Simulation summary

Task: estimate the r²SCAN+SOC result for K2NaLiSSe (space group Pmm2).
Answer: energy of mixing from K2Li2SSe and K2Na2SSe in the P4mm structure 25.18 meV/atom